DFT results

crystal  system  theory  remark  In 3d5/2 binding energy (referenced to the vacuum level of the adsorbate-free surface, calibrated to one measured line) [eV]
clean amorphous InGaZnO4  surface In atom (bonded to 4 O, and to Cl of the adsorbate; 1.1 Å below the adsorbate-free surface's top heavy atom) beside intact adsorbed Si2Cl6, 0.86 nm⁻² coverage  HSE06 ΔSCF on r2SCAN+rVV10 geometries  its lab check passed, but had no case like this; one small patch, and a learned potential made the glass; its calibration, in a metal, may not carry over; at best metastable, as a reacted form is lower  450.98